formula & system & functional & remark & result \\
\hline
amorphous SiO2 with 2.1 OSiMe3 and 2.1 OH per nm² & C atom (in C11H20O2; bonded to H and 2 C) of reacted 2,2,6,6-tetramethyl-3,5-heptanedione (enol) (turned into C12H23O2 (with CH3 from the slab, on Si)), coverage 0.69 per nm² & HSE06 ΔSCF on r2SCAN+rVV10 geometries & its lab check passed, but had no case like this; one small patch, and a learned potential made the glass; the surface is metastable, as it has a lower form; other products may be lower & core-level C 1s binding energy (from the vacuum level of the adsorbate-free surface, calibrated to one measured line) 288.46 eV \\
clean (101) face of TiO$_{2}$ in the anatase structure & C atom (bonded to H and 2 C) of intact adsorbed pyrrole, 0.86 nm⁻² coverage & r2SCAN ΔSCF on r2SCAN+rVV10 geometries & - & core-level C 1s binding energy (from the vacuum level of the adsorbate-free surface, calibrated to one measured line) 289.47 eV \\
clean Ir(111) & C atom (in C5H7O2; bonded to O and 2 C; one of 2 alike) of the adsorbed product of the step Cu(acac)2 → Cu(acac)* + acac*, 0.98 nm⁻² coverage & PBEsol ΔSCF on r2SCAN+rVV10 geometries & its lab check passed, but had no case like this; the product may have lower forms & core-level C 1s binding energy (from the Fermi level, calibrated to one measured line) 285.61 eV \\
bare β-Si3N4(10-10) & C atom (in CH3Al; bonded to 3 H and Al) of reacted AlMe3 (split into CH3Al (on N) and 2 × CH3 (on Si)), coverage 0.76 per nm² & HSE06 ΔSCF on r2SCAN+rVV10 geometries & its lab check passed, but had no case like this; other products may be lower & core-level C 1s binding energy (from the vacuum level of the adsorbate-free surface, calibrated to one measured line) 289.83 eV \\
Si(100)-(2×1), with one F on each dimer atom & C atom (in C5H2F6O2; bonded to O and 2 C, and to Si of the surface) of reacted hexafluoroacetylacetone (enol) (inserted into a surface Si-Si bond), coverage 0.85 per nm² & r2SCAN ΔSCF on r2SCAN+rVV10 geometries & its lab check passed, but had no case like this; other products may be lower & core-level C 1s binding energy (from the vacuum level of the adsorbate-free surface, calibrated to one measured line) 292.81 eV \\
OH-terminated m-HfO$_{2}$(001) (7.6 bridging OH nm⁻²) & C atom (in C5H5Mg; bonded to H, 2 C and Mg; one of 5 alike) of the adsorbed product of the step O-H* + MgCp2 → O-Mg(C5H5)* + CpH, 0.95 nm⁻² coverage & PBEsol ΔSCF on r2SCAN+rVV10 geometries & its lab check passed, but had no case like this; the product may have lower forms & core-level C 1s binding energy (from the vacuum level of the adsorbate-free surface, calibrated to one measured line) 288.90 eV \\
clean Cu(111) & C atom (bonded to 3 H and Si; one of 2 alike) of intact adsorbed SiH2Me2, 1.14 nm⁻² coverage & r2SCAN ΔSCF on r2SCAN+rVV10 geometries & its lab check passed, but had no case like this & core-level C 1s binding energy (from the Fermi level, calibrated to one measured line) 284.04 eV \\
clean Al(111) & C atom (in C5H5Co; bonded to H, 2 C and Co; one of 5 alike) of the adsorbed product of the step Co(C5H5)(CO)* → Co(C5H5)* + CO* (earlier: CoCp(CO)2 dissociates at its bond to CO), 0.91 nm⁻² coverage & PBEsol ΔSCF on r2SCAN+rVV10 geometries & its lab check passed, but had no case like this; the product may have lower forms & core-level C 1s binding energy (from the Fermi level, calibrated to one measured line) 284.61 eV \\